Computed values

TiCrCs2Cl6 in No. 12; r²SCAN+U (remark: the magnetic order is undecided); largest site-resolved magnetic moment 3.42 μ_B; saturation magnetisation μ_0M_s 0.00 T; lowest energy among non-FM spin configurations, referenced to FM -92.2 meV per magnetic atom
ScFeBr in No. 129; r²SCAN+rVV10 (remark: the magnetic order is undecided); magnetic moment per atom 0.0 μB/atom
OsTa3 in No. 223; PBEsol, at 300 K with vibrations; PBEsol volume at room temperature including vibrational effects 16.80 Å3/atom
La3Fe2Ta2O12 in P1; GGA-PBE; magnetic moment per atom 0.0 μB/atom
OsMgSr2O6 in No. 87; HSE06; calculated lowest direct bandgap 0.98 eV; crystallographic density Dx 6.61 g/cm³
Na2Nb3B12 in R-3m; GGA-PBE; crystallographic density Dx 4.46 g/cm³; atomization energy per atom 6.10 eV atom⁻¹; Fermi-level density of states 0.19 per eV per atom
PtCa2O4 in No. 55; r²SCAN; magnetic moment per atom 0.0 μB/atom
Sn3Cs4Br12 in No. 166; HSE06; calculated lowest direct bandgap 0.79 eV
Rb3Mo2I9 in R3m; r²SCAN+rVV10; calculated Eg 2.0 eV
ScTiBe4 in P-3m1; r²SCAN; crystallographic density Dx 2.97 g/cm³; E_compound − E_competing phases 59 meV atom⁻¹; atomization energy per atom 4.13 eV atom⁻¹; Fermi-level density of states 0.46 per eV per atom
KScS2O8 in No. 147; r²SCAN; magnetic moment per atom 0.0 μB/atom
Co2LaAs2 in No. 139, double counting: fixed, kelvin: 600; PBEsol+DMFT at 600 K with a fixed double counting, paramagnetic; gap in the paramagnetic DMFT spectral function 0.0 eV; mass enhancement m*/m from DFT+DMFT 1.9; Sommerfeld coefficient γ per formula unit from DMFT 44.5 mJ/(mol K²); maximum persistent local magnetic moment along one axis in the paramagnetic state (DMFT) 0.5 μ_B; largest single-axis instantaneous local moment from dynamical mean-field theory 1.44 μ_B
half-Heusler SnPtTi; HSE06; calculated lowest direct bandgap 2.17 eV
CuLi2O3 in No. 12; r²SCAN; largest site-resolved magnetic moment 0.50 μ_B; saturation magnetisation μ_0M_s 0.00 T; magnitude of the spin polarisation of the Fermi-level density of states 0.0 %; lowest energy among non-FM spin configurations, referenced to FM -10 meV per magnetic atom
ZrFeNi4 in F-43m; r²SCAN; largest site-resolved magnetic moment 3.24 μ_B; saturation magnetisation μ_0M_s 0.65 T; magnitude of the spin polarisation of the Fermi-level density of states 32 %; lowest energy among non-FM spin configurations, referenced to FM 133 meV per magnetic atom
CdAuLaAs2 in No. 156; r²SCAN+rVV10; formation energy per atom -0.8 eV atom⁻¹